DFT results

| compound | system | functional | remark | result |
|---|---|---|---|---|
| TiF_ad → Ti_ad + F_ad on Ti₅Si₃ (0001) (Si/Ti termination) | - | optB88-vdW//rev-vdW-DF2 | the same calculation in rev-vdW-DF2 missed its lab check | E_TS − E_IS, with the adsorbed reactant as initial state 0.73 eV |
| reaction Ru(tmm)(CO)3* → Ru(CO)3* + tmm* on Ru/Si-terminated CsCl-type RuSi(110) | tmm: trimethylenemethane | optB88-vdW//rev-vdW-DF2 | the same calculation in rev-vdW-DF2 missed its lab check; the saddle is mainly another motion than the bond's breaking | E_TS − E_IS, with the adsorbed reactant as initial state 1.49 eV; apparent activation energy relative to the gas-phase reactant 0.93 eV |
| surface reaction Al(N(CH₃)₂)I2(ads) → AlI₂(ads) + N(CH₃)₂(ads) on Al₃Sc(111), Al/Sc-terminated | - | rev-vdW-DF2 | this method missed its lab check | E_TS − E_IS, with the adsorbed reactant as initial state 0.92 eV; apparent activation energy relative to the gas-phase reactant -1.47 eV |
| surface reaction RhH(PF₃)(a) → RhH(a) + PF₃(a) on Si-terminated MnP-structured RhSi(011) (axes b < a < c) | - | r2SCAN+rVV10//rev-vdW-DF2 | the same calculation in rev-vdW-DF2 missed its lab check | E_TS − E_IS, with the adsorbed reactant as initial state 1.61 eV |
| the reaction CH3NH* → CH2NH* + H* on N/Ti-terminated TiN(100) | - | optB88-vdW//rev-vdW-DF2 | the same calculation in rev-vdW-DF2 missed its lab check; the top lies below the separated reactants or products | E_TS − E_IS, with the adsorbed reactant as initial state 0.97 eV |
| Co(CH₂CHCH)(CO)₃(a) → Co(CO)₃(a) + CH₂CHCH(a) on the cobalt (0001) surface | - | RPBE//rev-vdW-DF2 | the saddle is mainly another motion than the bond's breaking | E_TS − E_IS, with the adsorbed reactant as initial state 0.07 eV |
| the reaction Ru(C6H6)* → Ru(cyclo[CCHCHCHCHCH])* + H* on Ru(0001) | - | RPBE//rev-vdW-DF2 | - | E_TS − E_IS, with the adsorbed reactant as initial state 1.44 eV |
| CCCHCH(O)O(a) → CHCC(a) + HCOO(a) on the tungsten (110) surface | - | rev-vdW-DF2 | this method missed its lab check | E_TS − E_IS, with the adsorbed reactant as initial state 1.27 eV |
| dissociation step H₂(a) → 2 H(a) over Rh(111) with an adlayer of 3.0 PF₃ per nm² | 1.01 nm² surface supercell | RPBE//rev-vdW-DF2 | it may split as it lands | E_TS − E_IS, with the adsorbed reactant as initial state 0.02 eV |
| scission of surface-bound CH₃CH into surface-bound CH₃ and CH on the Ni/Si termination of NiSi(111) | - | r2SCAN+rVV10//rev-vdW-DF2 | the same calculation in rev-vdW-DF2 missed its lab check | E_TS − E_IS, with the adsorbed reactant as initial state 2.00 eV |
| reaction Mo((CH3)3CN)2(N(CH3)2)2* → Mo(CH3C(CH2)(CH3)N)((CH3)3CN)(N(CH3)2)2* + H* on Mo(110) precovered with 9.1 NH per nm² | 1.75 nm² surface supercell | rev-vdW-DF2 | this method missed its lab check on clean surfaces' barriers; it may split as it lands; the layer rearranges into a higher form than its reference, and a lower one may exist; getting through the layer probably has a higher barrier | E_TS − E_IS, with the adsorbed reactant as initial state 0.46 eV |
| CHC(O)O* → CC(O)O* + H* on Ir(211) | - | RPBE//rev-vdW-DF2 | the saddle has no imaginary mode on a rigid slab; the saddle is mainly another motion than the bond's breaking | E_TS − E_IS, with the adsorbed reactant as initial state 0.61 eV |
| Cu(cyclo-CH₂CH₂CHCHCH₂CHCHCH)* → Cu* + cyclo-CH₂CH₂CHCHCH₂CHCHCH* on Cu(111) | - | optB88-vdW//rev-vdW-DF2 | the same calculation in rev-vdW-DF2 missed its lab check; DFT didn't follow the whole path | E_TS − E_IS, with the adsorbed reactant as initial state 0.76 eV |
| the reaction Al(CH3)2(Cp)* → Al(CH3)2* + (Cp)* on Al/Co-terminated CoAl(110) | - | r2SCAN+rVV10//rev-vdW-DF2 | the same calculation in rev-vdW-DF2 missed its lab check; a lower path, on which other bonds change too, may exist; the slab's lower magnetic state isn't used; further bonds break past the saddle | E_TS − E_IS, with the adsorbed reactant as initial state 0.20 eV; apparent activation energy relative to the gas-phase reactant -2.21 eV |
| reaction Hdmap* → dmap* + H* on Ni(111) | Hdmap: 1-dimethylamino-2-propanol, dmap: 1-dimethylamino-2-propoxide | rev-vdW-DF2 | this method missed its lab check | E_TS − E_IS, with the adsorbed reactant as initial state 0.64 eV; apparent activation energy relative to the gas-phase reactant -0.45 eV |
| H atom transfer from adsorbed C₂H₄ to the Si-terminated C54-TiSi₂(111) surface, leaving CH₂CH* | - | r2SCAN+rVV10//rev-vdW-DF2 | the same calculation in rev-vdW-DF2 missed its lab check | E_TS − E_IS, with the adsorbed reactant as initial state 0.78 eV; apparent activation energy relative to the gas-phase reactant -0.22 eV |
| the reaction CNH2* → CNH* + H* on Si-terminated hexagonal MoSi2(10-11) | - | RPBE//rev-vdW-DF2 | the barrier may be too low, as DFT didn't follow the whole path | E_TS − E_IS, with the adsorbed reactant as initial state 1.24 eV |
| reaction Ru(chd)(CO)3* → Ru(cyclo[CH2CHCHCHCHCH])(CO)3* + H* on Al-terminated RuAl(100) | chd: 1,3-cyclohexadiene | RPBE//rev-vdW-DF2 | an adsorbed state has a lower form, perhaps behind a barrier; the barrier may be too low, as DFT didn't follow the whole path; the reactant is unbound in this method, so this means little | E_TS − E_IS, with the adsorbed reactant as initial state 0.70 eV |
| dissociation of adsorbed Rh(CH₃CH(CH₂)CH₃) into adsorbed Rh and adsorbed CH₃CH(CH₂)CH₃ on Al/Rh-terminated RhAl(110) | - | RPBE//rev-vdW-DF2 | - | E_TS − E_IS, with the adsorbed reactant as initial state 1.08 eV |
| SiI₃CH₂CHCH₂(ads) → SiI₂CH₂CHCH₂(ads) + I(ads) on Si-terminated PtSi(011) (axes b < a < c) | - | r2SCAN+rVV10//rev-vdW-DF2 | the same calculation in rev-vdW-DF2 missed its lab check; the barrier may be too low, as DFT didn't follow the whole path | E_TS − E_IS, with the adsorbed reactant as initial state 0.30 eV; apparent activation energy relative to the gas-phase reactant -2.09 eV |
| the reaction CH3C(CH3)NCCH3* → CH3C(CH2)NCCH3* + H* on Si-terminated CoSi2(111) | - | rev-vdW-DF2 | this method missed its lab check | E_TS − E_IS, with the adsorbed reactant as initial state 0.87 eV |
| the reaction Ni(iPr-amd)2* → Ni(CH3CH(CH2)NC(CH3)NCH(CH3)CH3)(iPr-amd)* + H* on Al/Ni-terminated NiAl(110) precovered with 8.5 H per nm² | 1.64 nm² cell, iPr-amd: N,N'-diisopropylacetamidinate | r2SCAN+rVV10//rev-vdW-DF2 | the same calculation in rev-vdW-DF2 missed its lab check on clean surfaces' barriers | E_TS − E_IS, with the adsorbed reactant as initial state 1.25 eV |
| dissociation of adsorbed SiCl₄ into SiCl₃* and Cl* on Si-terminated Mo₃Si(110) | - | optB88-vdW//rev-vdW-DF2 | the same calculation in rev-vdW-DF2 missed its lab check; DFT didn't follow the whole path | E_TS − E_IS, with the adsorbed reactant as initial state 0.33 eV; apparent activation energy relative to the gas-phase reactant -0.21 eV |
| the reaction MoO(NH)(OH)Cl2* → MoO(NH)(OH)Cl* + Cl* on Mo/N-terminated β-Mo2N(001) | - | RPBE//rev-vdW-DF2 | - | E_TS − E_IS, with the adsorbed reactant as initial state 0.05 eV |
| cleavage of Al(CH₃)₃* into Al(CH₃)₂* and CH₃* on γ-TiAl(110) terminated by Al | - | optB88-vdW//rev-vdW-DF2 | the same calculation in rev-vdW-DF2 missed its lab check; the top lies below the separated reactants or products | E_TS − E_IS, with the adsorbed reactant as initial state 0.02 eV; apparent activation energy relative to the gas-phase reactant -0.92 eV |
| CH₃CC* → CH₂CC* + H* on Al/Ir-terminated IrAl(110) | - | RPBE//rev-vdW-DF2 | - | E_TS − E_IS, with the adsorbed reactant as initial state 1.08 eV |
| dissociation of adsorbed TaF₂ into TaF* and F* on Si-terminated TaSi₂(10-12) | - | rev-vdW-DF2 | this method missed its lab check | E_TS − E_IS, with the adsorbed reactant as initial state 0.17 eV |
| splitting of surface-bound Ta(CH₃)Cl into surface-bound TaCl and CH₃ on the nitrogen-terminated (10-11) face of the epsilon phase of TaN | - | RPBE//rev-vdW-DF2 | - | E_TS − E_IS, with the adsorbed reactant as initial state 0.69 eV |
| reaction Co(iPr-amd)* → Co(CH3CH(CH3)NC(CH3)NC(CH3)CH3)* + H* on Co/Si-terminated CoSi(100) | iPr-amd: N,N'-diisopropylacetamidinate | r2SCAN+rVV10//rev-vdW-DF2 | the same calculation in rev-vdW-DF2 missed its lab check; the energy of spin polarization is rev-vdW-DF2's; the barrier may be too low, as DFT didn't follow the whole path; the slab's lower magnetic state isn't used | E_TS − E_IS, with the adsorbed reactant as initial state 1.28 eV |
| the reaction Si2Cl6* → SiCl2SiCl3* + Cl* on Si-terminated TiSi(210) (axes b < c < a) | - | rev-vdW-DF2 | this method missed its lab check; DFT didn't follow the whole path; the saddle is mainly another motion than the bond's breaking | E_TS − E_IS, with the adsorbed reactant as initial state 0.07 eV; apparent activation energy relative to the gas-phase reactant -0.92 eV |